formula  space group  case  method  enthalpy of formation [eV per atom]
vacancy-ordered double perovskite cesium hexaiodotellurate  -  -  r²SCAN+rVV10  -0.95
Ge<sub>3</sub>Li<sub>2</sub>Zn  P3m1  -  r2SCAN  -0.22
Fe2BrF5  P4/nbm  -  r²SCAN+U+rVV10  -2.25
CrF<sub>8</sub>Ta  C2/c  -  r²SCAN+U  -3.24
Mo4CrGeB2  I4/mcm  -  r2SCAN  -0.32
ordered Rb<sub>0.5</sub>K<sub>0.5</sub>FeO<sub>2</sub>  P2<sub>1</sub>  -  r2SCAN  -1.79
MgO<sub>2</sub>Ti  R3m  -  r²SCANh  -2.80
Bi<sub>4</sub>NaY<sub>3</sub>Zn<sub>2</sub>  P6<sub>3</sub>/mmc  -  r2SCAN  -0.70
Cr<sub>2</sub>O<sub>6</sub>Re  P-31m  -  r2SCAN  -2.08
CuLaPd  Pnma  -  r2SCAN  -0.56
AsP<sub>2</sub>Si<sub>3</sub>  P-62m  -  r²SCAN+rVV10  -0.13
ErRh2Si  I41/amd  no spin  PBE  -1.03
CoKNaO<sub>3</sub>  I4mm  -  r²SCAN+U  -1.27
Cl<sub>4</sub>CoCr  P2<sub>1</sub>2<sub>1</sub>2  -  r²SCAN+U+rVV10  -1.17
hafnium nickel tin half-Heusler  -  -  r2SCAN  -0.68
kappa-GeHf<sub>9</sub>Mo<sub>4</sub>  -  -  r2SCAN  -0.23